First-principles data

Calculations on a Ga atom (bonded to 5 O; 3.19 Å from the defect) at an O vacancy with one H 2.4 Å away (charge -1; as H on metal; the missing O was bonded to 3 Ga; the metals nearest to the vacant site are Ga at 1.5 Å, Ga at 1.7 Å, Ga at 2.1 Å, Ga at 3.1 Å and Zn at 3.4 Å) in non-crystalline Ga-Zn oxide of metal composition Ga:Zn = 5:1 with HSE06 on r2SCAN geometries (remark: such values missed their lab check; a learned potential made the glass; metals trap two of the electrons) yield a quadrupole coupling C_Q of ⁷¹Ga of -14.9 MHz.
With r2SCAN with semicore states, we obtain for a Ga atom (bonded to 4 O at 1.80 to 1.88 Å) in non-crystalline Ga-Zn oxide of metal composition Ga:Zn = 2:1 (defect-free, quenched sample 8) (remark: such values missed their lab check; a learned potential made the glass) a quadrupole coupling C_Q of ⁷¹Ga of -20.4 MHz.
With HSE06 on r2SCAN geometries, we obtain for a Ga atom (neighbours O at 1.81, 1.85 and 1.87 Å; H at 1.63 Å; nearest metal Ga at 3.00 Å; 1.63 Å from the defect) at an O vacancy holding two H (charge +2; as one H on metal and a hydroxyl; the missing O was bonded to 3 Ga and 1 Zn; nearest metals Ga at 1.8 Å, Ga at 2.0 Å, Ga at 2.4 Å, Zn at 2.7 Å and Ga at 3.5 Å) in a-InGaZnO (In:Ga:Zn = 1:4:1) (remark: such values missed their lab check; a learned potential made the glass) a quadrupole coupling C_Q of ⁷¹Ga of -19.5 MHz and a field-gradient asymmetry η of 0.43.
Calculations on a Ga atom (bonded to 4 O; 3.65 Å from the defect) at interstitial H (charge -1; as a hydroxyl; nearest metals Ga at 2.5 Å, Ga at 2.6 Å, Ga at 2.9 Å, Ga at 3.2 Å and Ga at 3.2 Å) in amorphous Ga$_{2}$O$_{3}$ with HSE06 on r2SCAN geometries (remark: such values missed their lab check; a learned potential made the glass; it may ionize in a larger cell; metals trap two of the electrons) yield a quadrupole coupling C_Q of ⁷¹Ga of 18.3 MHz.
Calculations on a Ga atom (with a share of the trapped electrons; neighbours O at 1.90, 1.96 and 1.96 Å; nearest metal Ga at 2.48 Å; 2.41 Å from the defect) at interstitial H (charge -1; as a hydroxyl; nearest metals Ga at 2.4 Å, Ga at 2.5 Å, In at 2.6 Å, Ga at 3.0 Å and Ga at 3.1 Å) in non-crystalline In-Ga oxide of metal composition In:Ga = 1:5 with HSE06 on r2SCAN geometries (remark: such values missed their lab check; a learned potential made the glass; metals trap two of the electrons, and in HSE06 such forms are almost never as stable as charge +1) yield a quadrupole coupling C_Q of ⁷¹Ga of -30.0 MHz and a field-gradient asymmetry η of 0.43.
With r2SCAN with semicore states, we obtain for a Ga atom (bonded to 5 O at 1.85 to 2.12 Å) in non-crystalline In-Ga oxide of metal composition In:Ga = 2:1 (defect-free, quenched sample 8) (remark: such values missed their lab check; a learned potential made the glass) a quadrupole coupling C_Q of ⁷¹Ga of -7.1 MHz.
With LAK on r2SCAN geometries, we obtain for a Ga atom (bonded to 4 O; 3.52 Å from the defect) at an O vacancy holding two H (charge 0; as two H on metals; the missing O was bonded to 2 In and 1 Ga; nearest metals Ga at 1.9 Å, Ga at 2.7 Å, In at 2.9 Å, Ga at 3.2 Å and In at 3.3 Å) in non-crystalline In-Ga oxide of metal composition In:Ga = 1:2 (remark: such values missed their lab check; a learned potential made the glass) a quadrupole coupling C_Q of ⁷¹Ga of 15.6 MHz.